Q: What does HSE06 give for tetragonal Au$_5$Ag$_4$Zn$_4$ [I4/m] (remark: doubtful: it includes the strain energy of another functional's geometry)?
A: The energy of formation is -0.15 eV per atom.

Task: estimate the r²SCAN+D3(BJ) result for a nanosheet of In2SSeTe [No. 8] (1L nanosheet) (remark: doubtful: it includes the strain energy of another functional's geometry).
Answer: energy of formation -0.51 eV per atom

Task: estimate the WC result for tetragonal Cs$_4$RuO$_4$ [I4/m] (remark: not the ground state; doubtful: it includes the strain energy of another functional's geometry).
Answer: energy of formation -1.40 eV per atom

Q: What does PBEsol give for MnFe2Ni4Ga [Amm2]?
A: The energy of formation is -0.08 eV per atom.

Q: What does HSE06 give for monoclinic BeMg$_2$SeS$_2$ [Cm]?
A: The energy of formation is -1.29 eV per atom.

Q: What does LDA give for tetragonal Ti$_2$TaNi$_2$Al$_5$ [P4/mbm] (remark: doubtful: it includes the strain energy of another functional's geometry)?
A: The energy of formation is -0.44 eV per atom.

Task: estimate the r²SCAN+SOC result for monoclinic BaPd$_2$SnSb [P2$_1$/m] (remark: doubtful: it includes the strain energy of another functional's geometry).
Answer: energy of formation -0.83 eV per atom

Q: What does r²SCAN+rVV10 give for a sheet of Ni5AlSe2 [I4/mmm] (1 layer)?
A: The energy of formation is -0.38 eV per atom.

Task: estimate the r2SCAN result for rhombohedral Si$_4$C$_3$Sn [R3m].
Answer: energy of formation 0.31 eV per atom

Task: estimate the r2SCAN result for MgZnHg2STe3 [Pm] (remark: doubtful: it includes the strain energy of another functional's geometry).
Answer: energy of formation -0.54 eV per atom

Q: What does r²SCAN+SOC give for monoclinic Mo$_3$WTe$_8$ [Pm] (remark: doubtful: it includes the strain energy of another functional's geometry)?
A: The energy of formation is -0.23 eV per atom.

Task: estimate the PET-OMAD-S (machine-learned potential) result for ZrW2MoSe8 [Pmm2] (remark: doubtful: it includes the strain energy of another functional's geometry).
Answer: energy of formation -0.73 eV per atom

Q: What does LDA give for orthorhombic La$_3$Ni$_3$Ge$_2$ [Cmcm] (remark: doubtful: it includes the strain energy of another functional's geometry)?
A: The energy of formation is -0.54 eV per atom.

Q: What does PBEsol give for orthorhombic CrMo$_3$C$_2$ [Fmm2]?
A: The energy of formation is 0.14 eV per atom.

Q: What does PBEsol+D3 give for rhombohedral RbCl$_3$ [R$\bar{3}$m]?
A: The energy of formation is -1.26 eV per atom.

Task: estimate the PET-OMat-S (machine-learned potential) result for ZrIrCuAl [F-43m].
Answer: energy of formation -0.64 eV per atom

Task: estimate the PBEsol result for monoclinic Si$_{11}$Ge [C2].
Answer: energy of formation 0.13 eV per atom

Task: estimate the PBEsol result for trigonal ScAl$_2$In$_3$N$_6$ [P31m].
Answer: energy of formation -0.75 eV per atom

Task: estimate the PBEsol result for orthorhombic TaMoB [Cmcm].
Answer: energy of formation -0.58 eV per atom

Q: What does PET-OMat-S (machine-learned potential) give for trigonal MnFe [P$\bar{3}$m1]?
A: The energy of formation is 0.08 eV per atom.

Q: What does PET-OMAD-S (machine-learned potential) give for ZrSbSe [Immm]?
A: The energy of formation is -0.95 eV per atom.

Q: What does PBEsol give for tetragonal V$_4$MoRh$_5$ [P4/mmm]?
A: The energy of formation is -0.34 eV per atom.

Task: estimate the PET-OMAD-S (machine-learned potential) result for Ti4MoC4 [I4/m].
Answer: energy of formation -0.81 eV per atom

Task: estimate the HSE06 result for monoclinic silicon(IV) oxide (SiO$_2$) [P2$_1$/c].
Answer: energy of formation -2.91 eV per atom
Experiment gives SiO2 (alpha, P3121) a formation enthalpy of -910.94 kJ/mol, or -3.1471 eV/atom (298 K).